Simulation summary

crystal	system	functional	remark	energy relative to AbA BaaB stacking [meV per unit cell]	interlayer spacing between the facing atomic planes [Å]
antiparallel bilayer of GaS on H-MoTe2 in AbA AccA stacking	stacking written from the bottom layer up, anion sites capitalized, lattice mismatch fully accommodated by strain	rev-vdW-DF2	not checked against measurements; sensitive to the choice of valence shells	70.78	3.934